Computed values

formula, space group, system, method, remark, result
Rh4Sn3Sb, Pm, -, DFT (r2SCAN), -, electronic density of states at the Fermi level N(EF) 0.46 per eV per atom
Li6O(AsO4)I, F-43m, -, DFT (r2SCAN), -, energy separation ΔE to the next valence band 0.00 eV
Am4Se7S, P1, -, DFT (r2SCAN), -, Am spin moment magnitude (with SOC) 5.88 μB; Se spin moment magnitude (with SOC) 0.12 μB; S spin moment magnitude (with SOC) 0.14 μB; net spin magnetic moment including spin–orbit interaction 23.81 μB per formula unit
Na3Ir2O6, R-3, -, DFT (r2SCAN), -, SOC-corrected cohesive energy 4.27 eV/atom
La2Pd6GaSi, Pmmn, -, DFT (r2SCAN), -, per-atom electron population of the occupied Ga(4s) states 1.2; mean energy of the filled gallium 4s states measured from the Fermi level -7.01 eV; per-atom electron population of the occupied Ga(4p) states 2.3; mean energy of the filled gallium 4p states measured from the Fermi level -2.72 eV; per-atom electron population of the occupied Si(3p) states 2.9; mean energy of the filled silicon 3p states measured from the Fermi level -3.54 eV
Zr6MoSb2, P-62m, -, DFT (r2SCAN), "metallic, and in good metals electrons carry most of the heat", Pugh's ductility index (B/G) 2.31; longitudinal speed of sound 4.95 km s⁻¹; transverse sound velocity 2.59 km s⁻¹; average sound speed v_avg 2.90 km s⁻¹; Debye temperature TD 308 K; minimum lattice contribution to the thermal conductivity 0.72 W m-1 K-1
YSc2Zr3N6, C2/m, -, DFT (r2SCAN), -, formation energy per atom -2.0 eV/atom
Cs3ZnBr5, I4/mcm, -, r²SCAN+rVV10, -, formation energy per atom -1.8 eV/atom
He (helium), Fm-3m, -, r²SCAN+rVV10, -, energy above the convex hull 0.0 meV per atom; cohesive energy Ec 0.00 eV/atom; density 0.10 g cm⁻³
Y2Te, Pnma, -, r²SCAN+rVV10, -, formation energy per atom -1.0 eV/atom
LiSr2PuO6, P2_1/c, -, DFT (r2SCAN), -, energy above the convex hull 0.0 meV per atom; cohesive energy Ec 5.36 eV/atom; density 6.42 g cm⁻³; formation energy per atom including spin-orbit coupling -2.887 eV/atom
Gd3AgSnS7, P6_3, tin-119 Mössbauer spectra, DFT (r2SCAN), -, Sn isomer shift δ (vs. CaSnO3 or SnO2) 1.37 mm/s; tin quadrupole splitting Δ 0.29 mm/s; principal EFG component Vzz at the Sn site -3.50 ×10²¹ V/m²; (Vxx − Vyy)/Vzz at the Sn site 0.00
Nb5Ir4Pt, P4/mmm, -, DFT (r2SCAN), -, electronic density of states at the Fermi level N(EF) 0.74 per eV per atom
LaSc2O4, Fd-3m, -, DFT (r2SCAN), -, electronic density of states at the Fermi level N(EF) 0.42 per eV per atom
elpasolite Cs2NaScBr6, Fm-3m, -, r²SCAN+rVV10, -, calculated min. direct gap 3.56 eV
Sc2(SeO3)(SeO4)(TeO3), P21/c, -, DFT (r2SCAN), -, principal EFG component Vzz at the Te site -48.7 ×10²¹ V/m²; (Vxx − Vyy)/Vzz at the Te site 0.23
Sr3Ce2ThP6, C2/m, -, r²SCAN+rVV10, -, distance between the nearest cerium and phosphorus atoms 2.87 Å; distance between the nearest thorium and phosphorus atoms 2.90 Å; distance between the nearest strontium and phosphorus atoms 3.09 Å
Ca3BiTe, Cmce, -, r²SCAN+rVV10, -, me* (DOS) 1.1 m_e; effective density of states in the conduction band at 300 K 3.1e+19 cm⁻³; CB1–CB2 separation 0.00 eV; hole mass 0.86 m_e; hole DOS effective mass 0.81 m_e; hole effective density of states (Nv) at 300 K 1.8e+19 cm⁻³
V6Mo5Al, Immm, -, DFT (r2SCAN), -, per-atom electron population of the occupied V(3d) states 3.9; mean energy of the filled vanadium 3d states measured from the Fermi level -1.73 eV; per-atom electron population of the occupied Mo(4d) states 5.4; mean energy of the filled molybdenum 4d states measured from the Fermi level -2.24 eV; per-atom electron population of the occupied Al(3p) states 2.5; mean energy of the filled aluminum 3p states measured from the Fermi level -2.93 eV
Na2LiInI4, Cmcm, -, r²SCAN+rVV10, -, average volume per atom 34 Å³/atom
Pd4Sn3, I4/mmm, -, DFT (r2SCAN), -, average volume per atom 18 Å³/atom
LaMgZn, P-62m, -, DFT (r2SCAN), -, formation energy per atom -0.3 eV/atom
KNiIO6 (potassium nickel(IV) periodate), P312, -, DFT (r2SCAN), -, formation energy per atom -0.9 eV/atom
C10H15N5O6PbS2, P-1, -, r²SCAN+rVV10, -, average net Bader charge per Pb atom 1.36 e; average net Bader charge per C atom 0.67 e; average net Bader charge per O atom -1.28 e; average net Bader charge per N atom -1.28 e; average net Bader charge per H atom 0.37 e; average net Bader charge per S atom 0.27 e